Crystal, Space group, Case, Functional, Result
CuAg, "P2₁/m, no. 11", -0.75% uniaxial strain along [001], r²SCAN, maximum first-shell bond length around copper 2.994 angstrom; average transverse strain 0.286 %
copper germanium sulfide, "Imm2, no. 44", +0.5% biaxial strain in the (001) plane, r²SCAN, maximum first-shell bond length around copper 2.308 angstrom
CuCd₅, "Cmmm, no. 65", at 4 GPa, r²SCAN, maximum first-shell bond length around copper 2.988 angstrom; ΔV/V_0 -5.167 %
Cu₄BaSe₃, "Cmcm, no. 63", +3% biaxial strain in the (100) plane, r²SCAN, maximum first-shell bond length around copper 3.021 angstrom; out-of-plane strain ε_⊥ for the (100) orientation -1.935 %
copper zinc germanium selenide, "Pmn2₁, no. 31", -, r²SCAN, maximum first-shell bond length around copper 2.420 angstrom
HfTi2Cu4Si4, Imm2, -, r²SCAN, maximum first-shell bond length around copper 2.471 angstrom
NbCu2CoAl2, Pmma, -2% uniaxial strain along [010], r²SCAN, maximum first-shell bond length around copper 3.123 angstrom; average transverse strain 0.833 %
InCuCoSb, "P2/m, no. 10", -0.8% uniaxial strain along [010], r²SCAN, maximum first-shell bond length around copper 2.702 angstrom; average transverse strain 0.245 %
PtCu₃Ag₃, "Cmcm, no. 63", +1% biaxial strain in the (100) plane, r²SCAN, maximum first-shell bond length around copper 3.118 angstrom; out-of-plane strain ε_⊥ for the (100) orientation -1.153 %
CrCo₂CuO₄, "C2/m, no. 12", +0.8% biaxial strain in the (001) plane, GGA-PBEsol, maximum first-shell bond length around copper 1.883 angstrom; out-of-plane strain ε_⊥ for the (001) orientation -0.796 %
Cu2TiSe2Te, Imm2, -1.5% biaxial strain in the (001) plane, HSE06, maximum first-shell bond length around copper 2.645 angstrom; out-of-plane strain ε_⊥ for the (001) orientation 1.960 %
güggenite (Cu₂MgO₃), -, +0.5% uniaxial strain along [100], r²SCAN, maximum first-shell bond length around copper 2.030 angstrom; average transverse strain -0.167 %
Co9Cu5, Amm2, +3.6% biaxial strain in the (001) plane, GGA-PBEsol, maximum first-shell bond length around copper 2.574 angstrom; out-of-plane strain ε_⊥ for the (001) orientation -2.951 %
CuGaTeS, Cc, -2% biaxial strain in the (001) plane, HSE06, maximum first-shell bond length around copper 2.590 angstrom; out-of-plane strain ε_⊥ for the (001) orientation 2.289 %
CuNiRu, "Imm2, no. 44", -, r²SCAN, maximum first-shell bond length around copper 2.622 angstrom
InAlCu₄S₆, "Cm, no. 8", -1% uniaxial strain along [001], r²SCAN, maximum first-shell bond length around copper 2.347 angstrom; average transverse strain 0.343 %